compound, case, method, remark, segregation energy from a substitutional site in bulk Ru (negative if bound) [eV]
Co at the (11-24)[1-100] symmetric tilt grain boundary in hcp Ru, "substituting for Ru 1.2 Å from the boundary plane, one solute atom per 0.65 nm²", DFT (r2SCAN), this method missed its lab check, -0.41